Calculated properties

Calculations on the band of the N-C stretch of CH2 bonded to C and N (mixed with the antisymmetric Si-N stretch of N bonded to two C and two Si; the 3rd highest in wavenumber of 3 such; one mode per cell) at the reacting site after the step Hf(NEtMe)4 → Hf(NEtMe)3* + NEtMe* on bare α-quartz SiO2(0001), closed by siloxane bridges (1.4 nm² cell) with r2SCAN+rVV10 (remark: not checked against measurements; the product may have lower forms; less sure, as it couples to atoms that were held) yield an IR intensity per cell from the dynamic dipole normal to the surface of 2.5 km/mol.

Calculations on the band of the symmetric N-C stretch of CH3 bonded to N (one mode per cell) at the reacting site before the step NMe2* → NMe* + CH3* (earlier: NMe2 is adsorbed alone) on bare Ru(0001) (1.0 nm² cell) with PBEsol (remark: not checked against measurements) yield an IR intensity per cell from the dynamic dipole normal to the surface of 3.8 km/mol.

With PBEsol, we obtain for the band of the O-H stretch of hydrogen-bonded OH bonded to two Hf (the higher in wavenumber of 2 such; one mode per cell) at the reacting site after the step O-H* + O-Hf(OH)3* → (O)2Hf(OH)2* + H2O (earlier: HfCl4 binds at O-H and loses Cl as HCl, then H2O replaces the grafted group's Cl with OH, releasing HCl (three times)) on hydroxyl-terminated monoclinic HfO2(-111) with 2.3 terminal and 2.3 bridged OH per nm² (1.3 nm² cell) (remark: not checked against measurements; the product may have lower forms) an IR intensity per cell from the dynamic dipole normal to the surface of 53 km/mol.

With PBEsol, we obtain for the band of the S-H stretch of weakly hydrogen-bonded SH bonded to Si and Zn (one mode per cell) at the reacting site after the step S-H* + SiMe3(NMe2) → S-SiMe3* + HNMe2 on zinc-blende ZnS(110), with one H2S for each top Zn, a third of them split into SH and H (1.2 nm² cell) (remark: not checked against measurements; the product may have lower forms) an IR intensity per cell from the dynamic dipole normal to the surface of 19 km/mol.